Simulation summary

Formula; System; Method; Shortest bond length Al-Al [Å]; Longest bond length Al-Al [Å]; Bond length Al-Ta (to the adsorbate) [Å]
uncovered (111) face of aluminum; "surface Al atom (bonded to 9 Al, and to Ta of the adsorbate; level with the adsorbate-free surface's top heavy atom) beside intact adsorbed TaCl5, coverage = 0.91/nm2"; r2SCAN+rVV10; 2.77; 3.01; 2.74